Calculated properties

- Zn2MgSbS4 (I-42m): PET-OMat-S (machine-learned potential) lowest optical phonon at the zone centre (negative if imaginary) -146.1 cm⁻¹
- RhSrGe2Si (I4mm): PBEsol lowest optical phonon at the zone centre (negative if imaginary) 122.5 cm⁻¹, resistivity from phonons at 300 K (in the basal plane) 26.01 μΩ cm, resistivity from phonons at 300 K (along c) 18.76 μΩ cm, electron-phonon coupling constant λ 0.417, electrons' mean free path at 300 K 8.248 nm
- ErRbK2I6 (R3): r2SCAN lowest optical phonon at the zone centre (negative if imaginary) 27.36 cm⁻¹
- lanthanum hafnate (C2/m): PBEsol lowest optical phonon at the zone centre (negative if imaginary) 74.20 cm⁻¹
- Ti3NbN4 (Pmmm): MACE-MPA-0 (machine-learned potential) lowest optical phonon at the zone centre (negative if imaginary) 119.7 cm⁻¹
- RuSrP (P4/nmm), -2.4% biaxial strain in the (001) plane: r2SCAN lowest optical phonon at the zone centre (negative if imaginary) 82.81 cm⁻¹
- In4GaN5 (I4/m): r2SCAN lowest optical phonon at the zone centre (negative if imaginary) -175.4 cm⁻¹
- InMgLiO3 (Imm2): PBEsol lowest optical phonon at the zone centre (negative if imaginary) 170.3 cm⁻¹, mean electronic relative permittivity 3.976, mean lattice thermal conductivity at 300 K 7.729 W/(m K), mean lattice thermal conductivity at 300 K with a single isotope of each element 7.747 W/(m K), long-wavelength refractive index (mean over directions) 1.994